Calculated properties

Ca3 Mg1 Mo4 O16 (C2) by TM (remark: doubtful: it includes the strain energy of another functional's geometry) => mixing energy relative to MgMoO4 and CaMoO4 in the P2/c structure 41.40 meV/atom